First-principles data

rock-salt AlN co-doped with 8.33 at.% Ca and 8.33 at.% Zr (cation basis) (no applied stress, one SQS realization with cell contents Al$_{40}$Ca$_4$Zr$_4$N$_{48}$) was studied in r²SCAN (remark: not checked against measurements), where its lattice constant a equals 4.187 Å.